Relaxed structures from a DFT study of the reaction SiH3Cl(g) → SiH3* + Cl* (dissociative adsorption) at the two atoms of one dimer (bare Ge and bare Ge) on otherwise Cl-covered Ge(001)-2×1

They can include metastable forms and reference structures, such as a clean host or a free molecule. Learned potentials proposed many of the starting structures, and made any amorphous part.

A slab (Cl15Ge112H35Si), relaxed in r2SCAN+rVV10 with the first 64 atoms held:
163
Lattice="16.001 0 0 0 16.001 0 0 0 27.5" pbc="T T F"
H 2 0.829 6
H 6 0.829 6
H 10.001 0.829 6
H 14.001 0.829 6
H 2 3.171 6
H 6 3.171 6
H 10.001 3.171 6
H 14.001 3.171 6
H 2 4.829 6
H 6 4.829 6
H 10.001 4.829 6
H 14.001 4.829 6
H 2 7.171 6
H 6 7.171 6
H 10.001 7.171 6
H 14.001 7.171 6
H 2 8.83 6
H 6 8.83 6
H 10.001 8.83 6
H 14.001 8.83 6
H 2 11.172 6
H 6 11.172 6
H 10.001 11.172 6
H 14.001 11.172 6
H 2 12.83 6
H 6 12.83 6
H 10.001 12.83 6
H 14.001 12.83 6
H 2 15.172 6
H 6 15.172 6
H 10.001 15.172 6
H 14.001 15.172 6
Ge 2 2 7
Ge 6 2 7
Ge 10.001 2 7
Ge 14.001 2 7
Ge 2 6 7
Ge 6 6 7
Ge 10.001 6 7
Ge 14.001 6 7
Ge 2 10.001 7
Ge 6 10.001 7
Ge 10.001 10.001 7
Ge 14.001 10.001 7
Ge 2 14.001 7
Ge 6 14.001 7
Ge 10.001 14.001 7
Ge 14.001 14.001 7
Ge 0 2 8.414
Ge 4 2 8.414
Ge 8.001 2 8.414
Ge 12.001 2 8.414
Ge 0 6 8.414
Ge 4 6 8.414
Ge 8.001 6 8.414
Ge 12.001 6 8.414
Ge 0 10.001 8.414
Ge 4 10.001 8.414
Ge 8.001 10.001 8.414
Ge 12.001 10.001 8.414
Ge 0 14.001 8.414
Ge 4 14.001 8.414
Ge 8.001 14.001 8.414
Ge 12.001 14.001 8.414
Ge 4.03 0 9.824
Ge 7.978 0 9.825
Ge 12.029 -0.001 9.824
Ge 15.974 0 9.822
Ge 4.027 4 9.823
Ge 7.979 4.001 9.824
Ge 12.029 4 9.825
Ge 15.964 4.003 9.827
Ge 4.023 8 9.818
Ge 7.977 8.001 9.815
Ge 12.035 8 9.821
Ge 15.967 8.001 9.82
Ge 4.026 12.001 9.823
Ge 7.978 12.001 9.824
Ge 12.027 12 9.825
Ge 15.962 11.999 9.827
Ge 10.003 7.999 11.147
Ge 2.001 0.001 11.159
Ge 1.996 3.999 11.156
Ge 10.004 3.999 11.167
Ge 1.995 8.002 11.152
Ge 1.995 12.004 11.154
Ge 10.003 11.998 11.169
Ge 10.004 15.999 11.168
Ge 6.005 0 11.31
Ge 14.003 0 11.309
Ge 6.004 3.997 11.306
Ge 13.992 4.015 11.326
Ge 6.001 8 11.291
Ge 14.004 8 11.316
Ge 6.004 12.005 11.305
Ge 13.992 11.986 11.326
Ge 2.001 2.002 12.536
Ge 10.008 1.999 12.544
Ge 1.992 6.002 12.528
Ge 10.037 6.011 12.533
Ge 1.99 10.003 12.526
Ge 10.035 9.985 12.534
Ge 1.999 14.002 12.535
Ge 10.005 13.998 12.546
Ge 6.003 6.008 12.749
Ge 6.002 9.994 12.747
Ge 6.006 2.001 12.768
Ge 13.998 2.001 12.764
Ge 13.957 6.016 12.793
Ge 13.956 9.985 12.793
Ge 6.005 14 12.768
Ge 13.997 14 12.764
Ge 0.088 2.001 14.078
Ge 3.914 2 14.077
Ge 8.093 2.002 14.087
Ge 11.919 2.011 14.092
Ge 0.077 6.003 14.07
Ge 3.913 5.998 14.06
Ge 8.097 6.003 14.054
Ge 11.882 6.169 14.148
Ge 11.881 9.831 14.147
Ge 0.076 10 14.069
Ge 3.911 10.009 14.056
Ge 8.093 9.994 14.055
Ge 0.087 14 14.077
Ge 3.913 14.003 14.076
Ge 8.091 13.995 14.092
Ge 11.917 13.988 14.092
Ge 9.012 7.999 15.143
Ge 0.739 0 15.332
Ge 3.26 0.001 15.333
Ge 8.749 -0.001 15.34
Ge 11.273 -0.001 15.341
Ge 0.739 4.006 15.329
Ge 3.261 4.005 15.325
Ge 8.789 4.013 15.3
Ge 11.309 4.066 15.286
Ge 0.742 8.001 15.325
Ge 3.267 8.006 15.299
Ge 11.307 11.934 15.287
Ge 0.737 11.996 15.327
Ge 3.259 12 15.324
Ge 8.785 11.98 15.305
Ge 11.491 8 15.865
H 7.958 7.986 16.699
Cl 4.017 4.033 17.345
Cl 8.052 4.095 17.338
Cl 11.974 4.065 17.344
Cl 4.092 8.031 17.311
Cl 8.042 11.867 17.339
Cl 11.979 11.939 17.342
Cl 4.009 11.984 17.346
Cl 0.006 0 17.355
Cl 3.998 0.003 17.355
Cl 8.01 -0.002 17.364
Cl 11.998 0.001 17.368
Cl 0.015 4.004 17.357
Cl 0.001 8.002 17.35
Cl 0.015 11.998 17.356
Si 7.625 7.828 18.21
H 6.721 6.672 18.298
H 7.058 9.125 18.611
Cl 9.401 7.47 19.114

A slab (Cl15Ge112H35Si), relaxed in r2SCAN+rVV10 with the first 64 atoms held:
163
Lattice="16.001 0 0 0 16.001 0 0 0 27.5" pbc="T T F"
H 2 0.829 6
H 6 0.829 6
H 10.001 0.829 6
H 14.001 0.829 6
H 2 3.171 6
H 6 3.171 6
H 10.001 3.171 6
H 14.001 3.171 6
H 2 4.829 6
H 6 4.829 6
H 10.001 4.829 6
H 14.001 4.829 6
H 2 7.171 6
H 6 7.171 6
H 10.001 7.171 6
H 14.001 7.171 6
H 2 8.83 6
H 6 8.83 6
H 10.001 8.83 6
H 14.001 8.83 6
H 2 11.172 6
H 6 11.172 6
H 10.001 11.172 6
H 14.001 11.172 6
H 2 12.83 6
H 6 12.83 6
H 10.001 12.83 6
H 14.001 12.83 6
H 2 15.172 6
H 6 15.172 6
H 10.001 15.172 6
H 14.001 15.172 6
Ge 2 2 7
Ge 6 2 7
Ge 10.001 2 7
Ge 14.001 2 7
Ge 2 6 7
Ge 6 6 7
Ge 10.001 6 7
Ge 14.001 6 7
Ge 2 10.001 7
Ge 6 10.001 7
Ge 10.001 10.001 7
Ge 14.001 10.001 7
Ge 2 14.001 7
Ge 6 14.001 7
Ge 10.001 14.001 7
Ge 14.001 14.001 7
Ge 0 2 8.414
Ge 4 2 8.414
Ge 8.001 2 8.414
Ge 12.001 2 8.414
Ge 0 6 8.414
Ge 4 6 8.414
Ge 8.001 6 8.414
Ge 12.001 6 8.414
Ge 0 10.001 8.414
Ge 4 10.001 8.414
Ge 8.001 10.001 8.414
Ge 12.001 10.001 8.414
Ge 0 14.001 8.414
Ge 4 14.001 8.414
Ge 8.001 14.001 8.414
Ge 12.001 14.001 8.414
Ge 4.029 0 9.823
Ge 7.978 0 9.824
Ge 12.032 0 9.821
Ge 15.975 0 9.822
Ge 4.027 4.001 9.823
Ge 7.978 4.001 9.826
Ge 12.026 4.001 9.825
Ge 15.963 4.002 9.826
Ge 4.023 8 9.82
Ge 7.976 8.001 9.817
Ge 12.032 8.001 9.823
Ge 15.966 8.001 9.82
Ge 4.027 12 9.823
Ge 7.978 12 9.826
Ge 12.027 12 9.825
Ge 15.965 11.999 9.827
Ge 10.007 0.004 11.16
Ge 1.996 3.996 11.154
Ge 10.002 4.006 11.17
Ge 1.995 7.999 11.153
Ge 10 8.003 11.153
Ge 1.998 12 11.157
Ge 10.004 11.998 11.17
Ge 2.001 15.999 11.16
Ge 6.003 0.001 11.307
Ge 14.005 0.001 11.308
Ge 6.003 3.999 11.308
Ge 13.99 4.013 11.323
Ge 6.001 8 11.296
Ge 14.003 7.999 11.314
Ge 6.003 12 11.309
Ge 13.992 11.987 11.322
Ge 1.999 1.998 12.535
Ge 10.008 2.001 12.539
Ge 1.99 5.997 12.525
Ge 10.031 6.017 12.542
Ge 1.992 9.998 12.53
Ge 10.03 9.989 12.545
Ge 2.001 13.998 12.537
Ge 10.012 14.005 12.535
Ge 6.002 2 12.766
Ge 13.997 2.001 12.762
Ge 5.997 6.009 12.756
Ge 13.953 6.012 12.788
Ge 5.998 9.991 12.758
Ge 13.955 9.987 12.786
Ge 6.002 14.001 12.763
Ge 13.999 14.001 12.761
Ge 0.086 1.999 14.076
Ge 3.912 1.998 14.078
Ge 8.092 2.002 14.078
Ge 11.917 2.012 14.089
Ge 0.071 5.996 14.06
Ge 3.904 5.995 14.064
Ge 8.089 6.001 14.067
Ge 11.883 6.167 14.149
Ge 11.886 9.832 14.147
Ge 0.072 10 14.063
Ge 3.907 9.997 14.071
Ge 8.09 9.995 14.074
Ge 0.088 13.999 14.077
Ge 3.914 14.001 14.08
Ge 8.094 14.007 14.07
Ge 11.92 13.994 14.087
Ge 9.015 7.996 15.161
Ge 0.737 -0.001 15.331
Ge 3.258 -0.001 15.335
Ge 8.746 0.002 15.332
Ge 11.269 0.002 15.339
Ge 0.734 4.004 15.326
Ge 3.255 4 15.328
Ge 8.783 4.006 15.305
Ge 11.304 4.064 15.286
Ge 0.72 7.997 15.313
Ge 3.243 7.993 15.313
Ge 11.313 11.938 15.278
Ge 0.735 11.992 15.328
Ge 3.258 11.996 15.326
Ge 8.794 12.003 15.286
Ge 11.498 8.001 15.861
H 8.024 7.935 16.746
Cl 4.002 4.012 17.349
Cl 8.034 4.065 17.331
Cl 11.978 4.056 17.341
Cl 4.005 7.951 17.342
Cl 15.958 7.996 17.331
Cl 11.961 11.944 17.343
Cl 4.017 11.967 17.347
Cl 8.073 12 17.336
Cl 7.995 0.002 17.35
Cl 11.992 0 17.366
Cl 0.003 4.004 17.35
Cl 0.006 11.993 17.354
Cl 0.001 15.999 17.353
Cl 3.991 15.999 17.359
H 6.584 9.465 17.922
Si 7.711 8.549 18.148
H 8.976 9.159 18.588
Cl 7.19 6.985 19.315

A slab (Cl15Ge112H35Si), relaxed in r2SCAN+rVV10 with the first 64 atoms held:
163
Lattice="16.001 0 0 0 16.001 0 0 0 27.5" pbc="T T F"
H 2 0.829 6
H 6 0.829 6
H 10.001 0.829 6
H 14.001 0.829 6
H 2 3.171 6
H 6 3.171 6
H 10.001 3.171 6
H 14.001 3.171 6
H 2 4.829 6
H 6 4.829 6
H 10.001 4.829 6
H 14.001 4.829 6
H 2 7.171 6
H 6 7.171 6
H 10.001 7.171 6
H 14.001 7.171 6
H 2 8.83 6
H 6 8.83 6
H 10.001 8.83 6
H 14.001 8.83 6
H 2 11.172 6
H 6 11.172 6
H 10.001 11.172 6
H 14.001 11.172 6
H 2 12.83 6
H 6 12.83 6
H 10.001 12.83 6
H 14.001 12.83 6
H 2 15.172 6
H 6 15.172 6
H 10.001 15.172 6
H 14.001 15.172 6
Ge 2 2 7
Ge 6 2 7
Ge 10.001 2 7
Ge 14.001 2 7
Ge 2 6 7
Ge 6 6 7
Ge 10.001 6 7
Ge 14.001 6 7
Ge 2 10.001 7
Ge 6 10.001 7
Ge 10.001 10.001 7
Ge 14.001 10.001 7
Ge 2 14.001 7
Ge 6 14.001 7
Ge 10.001 14.001 7
Ge 14.001 14.001 7
Ge 0 2 8.414
Ge 4 2 8.414
Ge 8.001 2 8.414
Ge 12.001 2 8.414
Ge 0 6 8.414
Ge 4 6 8.414
Ge 8.001 6 8.414
Ge 12.001 6 8.414
Ge 0 10.001 8.414
Ge 4 10.001 8.414
Ge 8.001 10.001 8.414
Ge 12.001 10.001 8.414
Ge 0 14.001 8.414
Ge 4 14.001 8.414
Ge 8.001 14.001 8.414
Ge 12.001 14.001 8.414
Ge 4.028 0 9.822
Ge 7.978 0 9.825
Ge 12.031 0 9.822
Ge 15.972 0 9.823
Ge 4.027 4.001 9.822
Ge 7.977 4 9.823
Ge 12.032 3.999 9.821
Ge 15.967 4.002 9.825
Ge 4.023 8.001 9.819
Ge 7.977 8.001 9.817
Ge 12.034 8.002 9.821
Ge 15.967 8.001 9.821
Ge 4.028 11.999 9.825
Ge 7.977 12 9.826
Ge 12.025 11.998 9.828
Ge 15.964 12 9.826
Ge 10.002 8.006 11.149
Ge 2 0 11.159
Ge 10.007 0.001 11.163
Ge 1.998 3.999 11.156
Ge 10.007 3.997 11.158
Ge 1.996 8.001 11.153
Ge 1.996 12.002 11.156
Ge 9.998 11.995 11.174
Ge 6.001 0 11.306
Ge 14.001 0 11.312
Ge 6.004 4 11.306
Ge 13.996 4.011 11.321
Ge 6 8.004 11.294
Ge 14.003 8.001 11.316
Ge 6.005 12 11.311
Ge 13.993 11.989 11.322
Ge 1.999 2 12.534
Ge 10.01 2.001 12.54
Ge 1.996 6.001 12.529
Ge 10.045 6.007 12.518
Ge 1.992 10 12.53
Ge 1.999 14 12.535
Ge 10.01 14.003 12.54
Ge 10.024 9.986 12.553
Ge 5.998 6.011 12.749
Ge 5.999 2 12.762
Ge 13.995 2.003 12.766
Ge 13.964 6.01 12.785
Ge 6.002 9.99 12.763
Ge 13.96 9.991 12.788
Ge 6.001 14.002 12.764
Ge 13.995 13.999 12.766
Ge 8.106 6.006 14.031
Ge 0.087 2 14.075
Ge 3.911 2 14.077
Ge 8.089 1.997 14.072
Ge 11.915 2.014 14.096
Ge 0.079 6.003 14.066
Ge 3.911 5.999 14.068
Ge 11.891 6.16 14.131
Ge 11.889 9.846 14.142
Ge 0.076 9.998 14.069
Ge 3.907 10.003 14.067
Ge 8.086 9.996 14.097
Ge 0.086 14.001 14.075
Ge 3.912 14.001 14.077
Ge 8.093 14.002 14.072
Ge 11.915 13.987 14.095
Ge 9.043 7.984 15.141
Ge 0.738 0 15.33
Ge 3.259 0 15.332
Ge 8.744 0.001 15.333
Ge 11.267 0 15.34
Ge 0.734 4.005 15.323
Ge 3.256 4.002 15.326
Ge 8.767 4.015 15.278
Ge 11.291 4.07 15.289
Ge 0.74 8 15.326
Ge 3.266 8.001 15.318
Ge 11.295 11.938 15.299
Ge 0.734 11.996 15.325
Ge 3.255 12 15.327
Ge 8.771 12.006 15.314
Ge 11.521 7.999 15.827
H 8.148 7.835 16.788
Cl 15.998 4.002 17.346
Cl 7.922 4.127 17.283
Cl 4.083 7.999 17.323
Cl 15.982 7.998 17.345
Cl 0 11.998 17.349
Cl 7.967 12.025 17.32
Cl 0.001 0 17.353
Cl 3.999 0.001 17.354
Cl 8 0.027 17.354
Cl 11.987 0.006 17.369
Cl 3.986 4.012 17.354
Cl 11.93 4.084 17.359
Cl 11.967 11.943 17.356
Cl 3.99 11.989 17.352
H 9.667 6.437 18.082
Si 8.626 7.464 18.229
H 7.386 7.05 18.91
Cl 9.385 9.168 19.008
